Computed values

[r2SCAN] TiV2 [Fd-3m]: volume per atom = 14.8 Å³/atom